Calculated properties

r2SCAN gives a Zn atom (bonded to 4 O at 1.85 to 2.06 Å) in a-InGaZnO4 at a low density of 5.53 g/cm³ (no defects, quench #7) (remark: such values missed their lab check; a learned potential made the glass) a ⁶⁷Zn quadrupole coupling constant (C_Q) of -26.0 MHz and a quadrupolar asymmetry of 0.61.
a collision-limit estimate on ωB97M(2)//PBE0-D3(BJ) predicts that the gas-phase reaction AsMe2Ph → AsMe2 + Ph (remark: not checked against measurements) has an upper-limit estimate of log10(k∞ / s⁻¹) at T = 200 °C of -16.6, an upper-limit estimate of log10(k∞ / s⁻¹) at T = 300 °C of -10.3 and an upper-limit estimate of log10(k∞ / s⁻¹) at T = 400 °C of -5.9.
LAK + Boltzmann transport predicts that fcc Rh(322) slab with a clean, flat surface (primitive in-plane cell) (remark: the same calculation in r2SCAN missed its lab check) has a diffuse scattering fraction 1 - p (0 for specular scattering) of 0.833, an excess resistivity × film thickness per surface, thick-film limit, mean over current directions of 4.52 μΩ cm nm, a one surface's contribution to (ρ − ρ0)d in a thick film with current along [01-1] of 4.03 μΩ cm nm, a one surface's contribution to (ρ − ρ0)d in a thick film with current along [4-3-3] of 5.00 μΩ cm nm, a fraction of drift momentum lost in electron scattering, 1 - p, before relaxation (0 if specular) of 0.804 and a fully diffuse value of one surface's contribution to (ρ − ρ0)d in a thick film of 5.42 μΩ cm nm.
r2SCAN molecular dynamics predicts that one impact of a neutral 25 eV He atom on Si(100)-(2×1), with one H on each dimer atom (incident along the normal, on a line that passes 1.92 Å from Si 1.2 Å below the top and 0.14 Å from Si 2.5 Å below the top, slab at 0 K, depths below the host's highest atom, negative above it) (remark: the pseudopotentials make the closest collision's repulsion too low; one trajectory, not a mean) has a projectile kinetic energy Ek at time 12.1 fs of 9.11 eV, a projectile kinetic energy Ek at time 13.1 fs of 1.17 eV, a projectile kinetic energy Ek at time 18.8 fs of 14.14 eV, a projectile kinetic energy Ek at time 23.6 fs of 15.21 eV, a projectile kinetic energy Ek at time 30.8 fs of 15.38 eV and a projectile kinetic energy Ek at time 35.6 fs of 15.48 eV.
r2SCAN predicts that interstitial hydrogen in amorphous indium gallium zinc oxide (In:Ga:Zn = 1:2:1) (q = -1, hydroxyl site: O coordinated by Ga (2.05 Å), Ga (2.20 Å), In (2.40 Å), next O 1.7 Å away from H) (remark: a learned potential made the glass; this method's wavenumbers just missed their lab check) has a calculated harmonic O-H stretch frequency of 3294 cm^-1, an O-H bond length of 0.984 Å and a Bader net charge on hydrogen of 0.59 e.
r2SCAN+rVV10 predicts that MoCl5 adsorbed on a full inhibitor layer of pinacolborane (bound by HBpin + H* → BC6H12O2* + H2; 1.7 per nm²), less one molecule per cell, on amorphous Si3N4 film surface with NH2 and NH site densities of 4.3 and 4.3 nm⁻², respectively (A = 1.16 nm² per cell) (remark: not checked against measurements; one patch of a glass that a learned potential made; the slab has a lower form) has an adsorption energy for molecular (undissociated) adsorption, negative if favorable of -1.63 eV.
r2SCAN+rVV10 predicts that HF adsorbed on a diamond (111) slab with each outermost C capped by one H (adsorbed as the whole molecule, 1.14 per square nanometre) has an E_def(surface) of 0.00 eV, an E_def(adsorbate) of 0.01 eV, an adsorbate-surface interaction energy relative to the deformed fragments of -0.14 eV, a nonlocal dispersion component of E_ads of -0.06 eV, a ΔE_ZPE on adsorption of 0.01 eV and a highest-frequency harmonic mode of the adsorbate of 3970 cm^-1.
PBEsol on r2SCAN geometries gives Ag on N's site in Ta2N [P-31m] (the lowest of the inequivalent sites, rich limits set by the pure elements or spontaneous vacancies, ignoring other compounds) (remark: not checked against measurements) a heat of solution of bulk silver at the Ta-rich limit of 6.51 eV and a heat of solution of bulk silver at the N-rich limit of 9.68 eV.
r2SCAN+rVV10 predicts that the reaction Ru(C6H6)(chd) → C12H13Ru* + H* (by C-H scission; Ru(C6H6)(chd) = (benzene)(1,3-cyclohexadiene)ruthenium) at a full inhibitor layer of butanethiol (bound by BuSH → C4H9S* + ½ H2; 5.7 per nm²), less one molecule per cell, on clean (0001) facet of Ru (A = 1.57 nm² per cell) (remark: an unconfirmed saddle) has a r‡(C–H) for the reacting atoms of 1.42 Å, a r‡(H–Ru) for the reacting atoms of 1.64 Å and a r‡(C–Ru) for the reacting atoms of 2.15 Å.
r2SCAN-D4/SMD//B3LYP-D4 gives the splitting of SiF3-OSiH3 (model cluster for SiO2) at its Si–O bond by the OH⁻ anion together with the N(CH3)4⁺ cation in aqueous medium (reactants plus 3 explicit H2O, preformed etchant complex conc. 1 M, associative mechanism) (remark: this method missed its lab check) a Gibbs free energy of the reactant complex relative to the separated reactants at 25 °C of 28.1 kJ/mol, a ΔG for forming the first intermediate, an adduct, from the separate reactants at 25 °C of -78.0 kJ/mol, a Gibbs free energy of TS2 (Si–O bond formation) relative to the separated reactants at 25 °C of -44.0 kJ/mol, a Gibbs free energy of the second intermediate (adduct) relative to the separated reactants at 25 °C of -52.8 kJ/mol, a free energy of the third transition state (2 hydrogen transfers) relative to the isolated reactants at 25 °C of -17.8 kJ/mol and a ΔG(separated reactants → adduct IM3) at 25 °C of -29.9 kJ/mol.
r2SCAN+rVV10 gives the reaction Mo(NtBu)2(NMe2)2 → Mo(NtBu)(NMe2)2* + NtBu* (Mo(NtBu)2(NMe2)2 = bis(tert-butylimido)bis(dimethylamido)molybdenum) at a full inhibitor layer of butanal (bound by butanal → C4H7O* + ½ H2; 5.9 per nm²), less one molecule per cell, on clean (110) facet of Mo (A = 1.54 nm² per cell) (remark: not checked against measurements; a structure isn't fully relaxed; a surface atom is drawn up, over an unknown barrier; from a constrained structure, not a true saddle; its electronic state is in doubt) an ETS relative to the separated reactants of 5.87 eV, a reaction barrier from the adsorbed state of 6.61 eV and a transition-state destabilization by the inhibitor (positive if raised), inhibited minus uninhibited surface at their respective best sites of 10.70 eV.
r2SCAN + SOC predicts that BaSi2 [P6/mmm, hexagonal] (r2SCAN-relaxed structure) (remark: the lattice has imaginary phonons at 295 K in one or more functionals) has a vF (Fermi-surface average) of 7.02 ×10⁵ m/s.
B2GP-PLYP-D3(BJ)//ωB97X-D3(BJ) gives the gas-phase dissociative electron attachment e⁻ + InMe2I → InMeI⁻ + CH3 (remark: not checked against measurements) a thermodynamic energy threshold E_thr at 0 K of 0.32 eV.
LC-ωPBE-D3(BJ)/SMD//B3LYP-D4 predicts that the aqueous cleavage of the Hf-O bond of Hf(OH)3-OY(OH)2(H2O) (a cluster model of doped or mixed HfO2) by HF2⁻ (3 additional explicit water molecules, 1 M etchant, pathway in which the metal first binds the incoming group) (remark: this method missed its lab check; the change with temperature is unreliable; rough, as its top isn't a saddle; the metal has fewer neighbors than in many solids, so may react far more easily than its film; the metal may hold too few waters; ωB97M-V's barriers on metals are below measured ones; forms with a further bridge, which can be much lower, were left out) has a log10 of the per-bond transition state theory rate in s⁻¹ at 80 °C in 1 M etchant of 5.2.
rev-vdW-DF2 predicts that an ordered monolayer of the carboxylic acid C13H10O2 (R-COOH → RCOO* + ½ H2, R = biphenyl-4-yl) on clean Cu(111) single-crystal surface (molecular coverage 5.21 nm⁻², 2 per periodic cell) has an average number of bonds between adsorbate and surface, Nb of 2.5 per molecule and a mean O_ads–Cu_surf bond length of 2.07 Å.
RPBE-D3//r2SCAN+rVV10 gives SiCl4 adsorbed on amorphous Al2O3 with 7.2 F per nm² (coverage 0.90 per nm², intact) (remark: not checked against measurements; one small patch, and a learned potential made the glass; the surface is metastable, as it has a lower form) an adsorption energy (negative if bound) of -0.53 eV.